Computed values

| Formula | Case | Theory | Remark | Thermodynamic threshold (T = 0 K) [eV] |
|---|---|---|---|---|
| the gas-phase dissociative ionization e⁻ + CoOCl → CoCl⁺ + O + 2 e⁻ | - | ωB97M-V//ωB97X-D3(BJ) | not checked against measurements; unsure, as CCSD(T) disagrees | 12.60 |
| the gas-phase dissociative ionization e⁻ + RuF3(OH) → RuF2(OH)⁺ + F + 2 e⁻ | - | ωB97M-V//ωB97X-D3(BJ) | not checked against measurements; a ground state's spin is unsure | 13.11 |
| the gas-phase ion-pair formation e⁻ + AlMe2(OH) → AlMe2⁺ + OH⁻ + e⁻ | - | B2GP-PLYP-D3(BJ)//ωB97X-D3(BJ) | not checked against measurements | 9.96 |
| electron-attachment-induced fragmentation of vapor-phase BF2Br into BFBr⁻ and neutral F | - | r2SCAN-D4//ωB97X-D3(BJ) | not checked against measurements | 5.62 |
| gas-phase dissociative electron attachment e⁻ + Al(iPr)2 → Al(iPr) + iPr⁻ | - | B2GP-PLYP-D3(BJ)//ωB97X-D3(BJ) | not checked against measurements | 1.79 |
| electron-attachment-induced fragmentation of vapor-phase SiH2Br into SiHBr⁻ and neutral H | - | r2SCAN-D4//ωB97X-D3(BJ) | not checked against measurements | 1.23 |
| the gas-phase dissociative electron attachment e⁻ + InMe2(dmae) → InMe(dmae)⁻ + CH3 | dmae: 2-dimethylaminoethoxo | B2GP-PLYP-D3(BJ)//ωB97X-D3(BJ) | not checked against measurements | 1.43 |
| gas-phase ion-pair process e⁻ + Mg(CF3)2 → Mg(CF3)⁺ + CF3⁻ + e⁻ | - | PBE0-D3(BJ)//ωB97X-D3(BJ) | not checked against measurements | 8.58 |
| SO⁺ + H + 2e⁻ channel in electron ionization of gaseous S(O)H | - | PBE0-D3(BJ)//ωB97X-D3(BJ) | not checked against measurements | 12.97 |
| gas-phase dissociative ionization e⁻ + Mo(O)Et → MoO⁺ + C2H5 + 2 e⁻ | - | r2SCAN-D4//ωB97X-D3(BJ) | not checked against measurements; a ground state's spin is unsure | 10.24 |
| Br atom elimination upon electron attachment to isolated GaBr3(CO) yielding GaBr2(CO)⁻ as fragments held weakly together | - | ωB97M-V//ωB97X-D3(BJ) | not checked against measurements | 0.37 |
| gas-phase dissociative ionization e⁻ + IrCp(PF3) → Ir(PF3) + Cp⁺ + 2 e⁻ | - | PBE0-D3(BJ)//ωB97X-D3(BJ) | not checked against measurements; a ground state's spin is unsure | 11.53 |
| the gas-phase dissociative ionization e⁻ + GaMe(iPr) → GaMe⁺ + iPr + 2 e⁻ | - | CCSD(T)//ωB97X-D3(BJ) | not checked against measurements | 8.92 |
| the gas-phase dissociative ionization e⁻ + Zr(OiPr)4 → Zr(OiPr)3 + OiPr⁺ (rearranged) + 2 e⁻ | - | B2GP-PLYP-D3(BJ)//ωB97X-D3(BJ) | not checked against measurements | 10.65 |
| the gas-phase dissociative ionization e⁻ + BMeCl → BMe + Cl⁺ + 2 e⁻ | - | ωB97M-V//ωB97X-D3(BJ) | not checked against measurements | 16.97 |
| ReO2⁺ + H + 2e⁻ channel in electron ionization of gaseous ReO2H | - | PBE0-D3(BJ)//ωB97X-D3(BJ) | not checked against measurements; a ground state's spin is unsure | 12.51 |
| the gas-phase dissociative ionization e⁻ + RuF2Cl → RuF2 + Cl⁺ + 2 e⁻ | - | ωB97M-V//ωB97X-D3(BJ) | not checked against measurements | 15.41 |
| PH3⁺ + Cu + 2e⁻ fragmentation channel of gas-phase Cu(PH3) under electron ionization | - | CCSD(T)//ωB97X-D3(BJ) | not checked against measurements | 10.29 |
| F⁻ loss from gaseous InF3(thf) upon electron attachment to leave InF2(thf) | thf: tetrahydrofuran | PBE0-D3(BJ)//ωB97X-D3(BJ) | not checked against measurements | 1.35 |
| electron-impact ion-pair formation from gas-phase CHF2I giving CF2I⁺ and H⁻ | - | ωB97M-V//ωB97X-D3(BJ) | not checked against measurements | 11.43 |
| gas-phase dissociative ionization e⁻ + SiCl2(OtBu) → SiCl(OtBu)⁺ + Cl + 2 e⁻ | - | r2SCAN-D4//ωB97X-D3(BJ) | not checked against measurements | 11.44 |
| TaCl(OH)⁺ + Cl + 2e⁻ channel in electron ionization of gaseous TaCl2(OH) | - | r2SCAN-D4//ωB97X-D3(BJ) | not checked against measurements; a ground state's spin is unsure | 12.18 |
| SiFClBr⁺ + H + 2e⁻ channel in electron ionization of gaseous SiHFClBr | - | ωB97M-V//ωB97X-D3(BJ) | not checked against measurements | 11.90 |
| reaction SiH(OH)2(g) + e⁻ → Si(OH)2(g) + H⁻(g) | - | CCSD(T)//ωB97X-D3(BJ) | not checked against measurements | 0.98 |
| gas-phase dissociative ionization e⁻ + GaCl2(NMe3) → GaCl(NMe3)⁺ + Cl + 2 e⁻ | - | B2GP-PLYP-D3(BJ)//ωB97X-D3(BJ) | not checked against measurements | 10.26 |
| gas-phase ion-pair production with cation rearrangement (e⁻ + MoO2H2 → MoO2H⁺ + H⁻ + e⁻) | - | ωB97M-V//ωB97X-D3(BJ) | not checked against measurements; unsure, as CCSD(T) disagrees | 10.01 |
| gas-phase dissociative ionization e⁻ + Ga(C5Me5)Me2 → GaMe2 + C5Me5⁺ + 2 e⁻ | - | ωB97M-V//ωB97X-D3(BJ) | not checked against measurements | 9.52 |
| gas-phase electron-impact dissociative ionization e + Si(NCO)3 → Si(NCO)2⁺ + NCO + 2e | - | r2SCAN-D4//ωB97X-D3(BJ) | not checked against measurements | 12.31 |
| electron-attachment-induced fragmentation of vapor-phase WH2F3 into WHF3⁻ and neutral H | - | PBE0-D3(BJ)//ωB97X-D3(BJ) | not checked against measurements; a ground state's spin is unsure | 0.83 |
| the gas-phase dissociative ionization e⁻ + HfCl3(OtBu) → HfCl3 + OtBu⁺ (rearranged) + 2 e⁻ | - | PBE0-D3(BJ)//ωB97X-D3(BJ) | not checked against measurements | 11.28 |
| gas-phase electron-impact dissociative ionization e + Pt(CO)2 → Pt(CO)⁺ + CO + 2e | - | PBE0-D3(BJ)//ωB97X-D3(BJ) | not checked against measurements | 11.36 |
| the gas-phase dissociative ionization e⁻ + NH2Cl → NH2⁺ + Cl + 2 e⁻ | - | r2SCAN-D4//ωB97X-D3(BJ) | not checked against measurements | 13.53 |